Computed values

Task: estimate the mBJ result for ZnCdMgO₃ (space group P3m1).
Answer: theoretical Eg 2.2 eV